m-phase Hf0.5Zr0.5O2 (P21/c) containing silicon at 3.12% and cerium at 3.12% of all cations, fully relaxed, single Hf15Zr15SiCeO64 SQS
functional: r2SCAN+rVV10
effective coordination of Si atoms: 4.0
d_mean(Si), bond length: 1.672 Å
effective coordination of Hf atoms: 6.6
d_mean(Hf), bond length: 2.127 Å
effective coordination of Zr atoms: 6.6
d_mean(Zr), bond length: 2.134 Å